Calculated properties

formula & case & method & remark & result \\
\hline
Si(100)-(2×1) surface with every surface dimer terminated by one F per atom & etch step (*Si)SiF3 + HF(g) → *SiH + SiF4(g) (HF breaking the last Si-Si back bond; once the site has reacted with 2 F2), A = 1.18 nm² per surface cell & HSE06-D3(BJ)//r²SCAN+rVV10 & not checked against measurements & adsorption energy before reaction (negative if bound) -0.19 eV; reaction energy (from the separated reactants to the separated products) -1.43 eV; reaction energy (from the separated reactants to the adsorbed products, before desorption) -1.77 eV; desorption energy of the gaseous product 0.34 eV \\
OH-terminated α-cristobalite SiO₂(101), 4.9 single SiOH/nm² & reaction O-Si(nPr)Cl2* + H2O → O-Si(nPr)Cl(OH)* + HCl (co-reactant's ligand exchange; following O-H* + Si(nPr)Cl3 → O-Si(nPr)Cl2* + HCl; the grafted Si is bonded to one O of the surface), lateral cell area of 1.63 nm² & ωB97M-V//r²SCAN+rVV10 & not checked against measurements & adsorption energy before reaction (negative if bound) -0.55 eV; reaction energy (from the separated reactants to the separated products) -0.29 eV; reaction energy (from the separated reactants to the separated products, at the best site found) -0.36 eV; reaction energy (from the separated reactants to the adsorbed products, before desorption) -0.67 eV; desorption energy of the gaseous product 0.37 eV \\